DFT results

crystal, symmetry, method, remark, formation energy from the elements [eV atom⁻¹]
BaI4, P-1, DFT-LDA, doubtful: it includes the strain energy of another functional's geometry, -1.5